DFT results

Formula; Space group; System; Method; Remark; Result
CsCl-type RhIn; -; -; mBEEF; -; density of states within about 0.4 eV of the Fermi energy 0.498 states/eV per atom
MgGeSbAs; I2_12_12_1, no. 24; -; DFT-r2SCAN; -; cell volume per atom 28 A^3/atom
Li2Ba2PSb; P-6m2, no. 187; -; SCAN+rVV10; -; orientationally averaged effective hole mass (harmonic average) 0.327 m₀
GaAl3AsSb3; P3m1; neutral Sb vacancy (site 3 of 3), 32-atom cell; DFT-r2SCAN; -; "average displacement of first-nearest-neighbor atoms away from the defect site -0.088 Å; maximum atomic displacement in the host lattice 0.460 Å"
Ca3Ag2 (101) surface; P4/mbm, no. 127; thickness t = 11.4 Å; DFT (LDA); -; WF 3.0 eV
Zn2Si3O8; C2/m; neutral O vacancy (next to 3 Si and 1 Zn), 39-atom cell, from the pure elements; SevenNet-l3i5+D3(BJ) (machine-learned potential); -; formation energy E_f 6.0 eV
Ru4Bi7Pb; Cm; -; PET-MAD-S 1.6 (machine-learned potential); -; cell volume per atom 24 A^3/atom
AgF; P63/mmc; (10-10) surface, 10.6 Å film; HSE12; -; E_vac − E_VBM 6.5 eV
InGa3PAs3; R3m; (11-20) surface, 8.1 Å film; DFT-HSE06; -; theoretical direct gap E_g,dir 1.940 eV
Ba5Au2Ga; Fmmm, no. 69; Ag_Au, 1-in-8 replacement; BEEF-vdW; doubtful: it includes the strain energy of another functional's geometry; substitution energy 1.0 eV
Al5P2AsSb2; Imm2, no. 44; -; DFT-PBEsol; -; "longitudinal sound velocity v_l (polycrystalline) 5.738 km/s; aggregate shear-wave velocity V_S 3.211 km/s; Debye temperature from elastic wave velocities 368.5 K"
Ir2Ni3 (10-11) surface; R-3m, no. 166; thickness t = 6.8 Å; DFT-r2SCAN; -; E_surf 2.6 J m-2